First-principles data

| Crystal | Space group | Case | Method | Remark | Result |
|---|---|---|---|---|---|
| wurtzite GaN | P63mc | Cd on Ga's site next to Si on Ga's site, charge 0, C1 symmetry, local vibrational mode: the highest of 10 found about its light atoms, mainly a stretch of N-Si | r2SCAN meta-GGA | the defect has a further local mode, which wasn't calculated | share of the mode's kinetic energy (on an N 1.73 Å from the defect's Si) 0.70; share of the mode's kinetic energy (on the defect's Si) 0.23; angle of the motion from the c axis (for the defect's Si) 68 degrees |
| 1,3-CHD/Ir(100) | - | 1.19 nm² cell, chd: 1,3-cyclohexadiene | optB88-vdW//rev-vdW-DF2 | not checked against measurements; at best metastable in rev-vdW-DF2; a forced packing, past saturation | mean adsorption energy per adsorbate (negative if bound) (4.2 per nm²) -1.31 eV; mean adsorption energy per adsorbate (negative if bound) (5.0 per nm²) -0.52 eV |